1. As substituting for Si at the Σ5 (001) twist grain boundary in diamond-cubic Si, q = +1, boundary area per solute 1.48 nm²: DD-PBE0 (remark: not checked against measurements; no finite-size charge correction) segregation energy from a substitutional site in bulk Si (negative if bound) (most stable site) -0.24 eV